Computed values

r2SCAN+D3(BJ) gives Br2Se2Zr (C2/m, monoclinic) a lattice parameter along the a axis of 6.770 Å, a unit-cell parameter b of 12.47 Å and a unit cell dimension c of 7.029 Å.
DFT-r2SCAN gives Ga5N2P2As (Imm2) a lattice parameter along the a axis of 3.648 Å, a unit-cell parameter b of 3.649 Å and a unit cell dimension c of 24.96 Å.